Simulation summary

[r2SCAN+rVV10] hydrogenated amorphous silicon carbonitride (SiCN:H) with 39% H (modelled as Si36N22C28H54), reaction Si-CH3 + HF → Si-F + CH4 of one molecule with one Si-CH3 bond, at one 1.87 Å bond picked as typical, with the attacked Si bonded to 2 N and 2 C, and the leaving C to 3 H and 1 Si at angles of 107°, 111° and 115° to the bond (remark: this method missed its lab check on reaction energies; the glass is a bond-switching model): ΔG_rxn (25 °C, gas-phase byproduct, each gas at 1 bar) = -1.71 eV, ΔG_rxn (400 °C, gas-phase byproduct, each gas at 1 bar) = -1.70 eV, ΔG_rxn (900 °C, gas-phase byproduct, each gas at 1 bar) = -1.65 eV
[r2SCAN+rVV10] carbon-doped oxide (SiCOH) with two CH3 for every three Si (amorphous Si₂₇C₁₈O₄₅H₅₄ model), reaction Si-CH3 + HBr → Si-Br + CH4 of one molecule with one Si-CH3 bond, at one 1.83 Å bond picked as typical, with the attacked Si bonded to 3 O and 1 C, and the leaving C to 3 H and 1 Si at angles of 109°, 110° and 113° to the bond (remark: this method missed its lab check on reaction energies; the glass is a bond-switching model): ΔG_rxn (25 °C, gas-phase byproduct, each gas at 1 bar) = -0.79 eV, ΔG_rxn (400 °C, gas-phase byproduct, each gas at 1 bar) = -0.71 eV, ΔG_rxn (900 °C, gas-phase byproduct, each gas at 1 bar) = -0.58 eV